Simulation summary

According to TASK, an H atom in an interstitial position near the boundary between monoclinic HfO2(001) and amorphous SiO2 (2.3 Å beyond interface 2 into m-HfO2, bonded neighbors 1 O at defect charge +1 and 2 Hf at defect charge -1) (remark: one site in one model; a metastable level in HSE06; its depth differs with its charge; the same calculation in HSE06 missed its lab check) has a (0/-1) charge transition level above the VBM of monoclinic HfO2 of 1.55 eV.